DFT results

formula  method  remark  result
O hopping along Si⁰-Ge(for Si¹⁺)-SiH2(for O) at a Si(111)/SiO2 interface, model E (entry 20: Si-Si 2.30 Å, Si-O-Si 127°)  PET-MAD (a learned potential)  -  reaction energy of the hop 0.910 eV; activation energy for migration 1.28 eV
Sb_Si in the film at the a-Ti0.50Si0.50/Si interface (wide sample 4, site 1, coordination: 2 Ti, 4 Si)  a tunnelling model on HSE06 + spin-orbit coupling  -  base-10 logarithm of the contact resistivity in Ω·cm² -9.18
a Σ5(310) grain boundary in W with Cl in hole 1, in a 2-fold cell  PET-MAD (a learned potential)  -  segregation energy per point defect -1.87 eV; excess volume per unit grain boundary area 0.620 Å
Tl migration along O-Y-O (Y substituting for Si⁴⁺) at the Si(110)/SiO2 interface (model C, around site 3, Si-O-Si angles 123° and 161°)  PET-MAD (a learned potential)  -  reaction energy of the hop 2.10 eV; activation energy for migration 2.62 eV
Ru (10-13) grain boundary with S at interstitial site 1 and O at interstitial site 3  PET-MAD (a learned potential)  -  segregation energy per point defect -1.11 eV; γ_GB -0.978 J/m^2; excess volume per unit grain boundary area 0.959 Å
Ba atom moving along O-Si⁴⁺-O around site no. 1 (Si-O-Si bridges of 117° and 117°) at the interface between Si(111) and SiO2 in structural model A under a strain of -2.4%  HSE06 (VASP, on relaxed structures)  -  ΔE_f referenced to the same atom in the Si crystal -5.81 eV; reaction energy of the hop 2.37 eV
a (11-23) grain boundary in Ru with O in hole 1  LDA (CP2K, unrelaxed, basis: double-ζ polarised)  -  specific resistance 0.6681 fΩ m²
oxygen on a monolayer of Pt on Os on Ir(111) at +4% strain  BEEF-vdW (Quantum ESPRESSO, free layers: 2, layers: 4)  -  O adsorption energy at 1/4 ML coverage -0.784 eV; ΔE_ads(O, 1/4 → 1/2 ML) -0.286 eV; adsorption energy of oxygen on increasing the coverage from 1/2 to 1 ML 0.622 eV; vertical vibrational frequency of oxygen at a coverage of 1/4 monolayer 403 cm^-1
2-fold supercell of the Σ5(310) tungsten grain boundary with carbon and hydrogen co-segregated to interstitial sites 1 and 2 respectively  r²SCAN (our DFT code, on a learned potential's structure)  -  specific resistance 1.612 fΩ m²
O on Pt(111) under +7% strain  r²SCAN (our DFT code, four layers)  -  O adsorption energy at 1/4 ML coverage -1.78 eV; ΔE_ads(O, 1/4 → 1/2 ML) -1.40 eV; adsorption energy of oxygen on increasing the coverage from 1/2 to 1 ML -0.41 eV; work function change at 1/4 ML 0.14 eV
O on the Ru(0001)-supported Ni monolayer with an interlayer of Pd (slab strained by -2.5%)  PET-MAD (a learned potential)  -  O adsorption energy at 1/4 ML coverage -4.19 eV; ΔE_ads(O, 1/4 → 1/2 ML) -3.49 eV; adsorption energy of oxygen on increasing the coverage from 1/2 to 1 ML -1.90 eV; vertical vibrational frequency of oxygen at a coverage of 1/4 monolayer 451 cm^-1
Ge migration along the O–Si⁴⁺–O path in a-SiO2 containing an oxygen vacancy (around site 9, Si–O–Si angles 118° and 126°)  HSE06 (CP2K, on a learned potential's structure)  -  reaction energy of the hop -1.01 eV; activation energy for migration 0.0269 eV
Σ3(112) grain boundary in Rh with a vacancy at the compressed site (4-fold supercell)  PET-MAD (a learned potential)  -  segregation energy per point defect -0.0598 eV; γ_GB 1.28 J/m^2; excess volume per unit grain boundary area 0.332 Å
O hopping along O-Si⁴⁺-O in amorphous SiO2, model C (around 38: Si-O-Si 127° and 138°)  r²SCAN (CP2K, on a learned potential's structure)  -  reaction energy of the hop 0.344 eV; activation energy for migration 1.29 eV
O on Al(111) under -4.9% strain  r²SCAN (VASP, four layers)  -  O adsorption energy at 1/4 ML coverage -4.50 eV; ΔE_ads(O, 1/4 → 1/2 ML) -4.49 eV; adsorption energy of oxygen on increasing the coverage from 1/2 to 1 ML -4.79 eV; vertical vibrational frequency of oxygen at a coverage of 1/4 monolayer 434 cm^-1
O_ads on Ru(0001) (O2 dose 8 L, dosing temperature 400 K)  PET-MAD (a learned potential)  -  E_ads of the last O atoms -2.78 eV; average O adsorption energy -3.30 eV
selenium impurity replacing germanium at site 12, surrounded by 4 Ti and 2 Ge, inside the amorphous Ti0.50(Si,Ge)0.50 film contacting Si0.5Ge0.5 (wide sample 7)  r²SCAN  -  change in volume relative to the undoped structure 2.06 Å3; energy change remaining after removal of the dopant -1e-05 eV; size of the volume change retained after the dopant is taken out 0.015 Å3
oxygen adsorbed on Pt(111) with a subsurface Rh layer  PET-MAD (a learned potential)  -  O adsorption energy at 1/4 ML coverage -1.90 eV; ΔE_ads(O, 1/4 → 1/2 ML) -1.42 eV; adsorption energy of oxygen on increasing the coverage from 1/2 to 1 ML -0.334 eV; vertical vibrational frequency of oxygen at a coverage of 1/4 monolayer 418 cm^-1
Ru (11-21) grain boundary with O at interstitial site 1 and C at interstitial site 3  r²SCAN  -  segregation energy per point defect -0.431 eV; γ_GB 0.361 J/m^2; excess volume per unit grain boundary area 0.741 Å; specific resistance 0.8295 fΩ m²
Cu Σ5(310) grain boundary with substitutional S at the tight site  r²SCAN (our DFT code, on a learned potential's structure)  -  specific resistance 0.7978 fΩ m²
oxygen on +1.5%-strained Tc_ML/Ni(111)  the mean of r²SCAN and BEEF-vdW  a layer is far from its own lattice  O adsorption energy at 1/4 ML coverage -3.25 eV; ΔE_ads(O, 1/4 → 1/2 ML) -2.39 eV; adsorption energy of oxygen on increasing the coverage from 1/2 to 1 ML -2.09 eV; work function change at 1/4 ML 0.31 eV; vertical vibrational frequency of oxygen at a coverage of 1/4 monolayer 600 cm^-1; E(swapped) − E(unswapped) for the top two layers under oxygen 0.23 eV per atom
(10-13) grain boundary in ruthenium with sulfur occupying interstitial position 1  PET-MAD (a learned potential)  -  segregation energy per point defect -0.274 eV; excess volume per unit grain boundary area 0.461 Å
Σ5(210) grain boundary in Cu with O at interstitial site 1 (2-fold supercell)  PET-MAD (a learned potential)  -  segregation energy per point defect -1.09 eV; γ_GB 0.361 J/m^2; excess volume per unit grain boundary area 0.512 Å
sulfur interstitial at site 3 (3 Ti, 1 Ge and 3 Si neighbours) in an amorphous Ti0.50(Si,Ge)0.50 contact layer on Si0.5Ge0.5 (sample 10)  a tunnelling model on r²SCAN (VASP, relaxed)  -  base-10 logarithm of the contact resistivity in Ω·cm² -9.17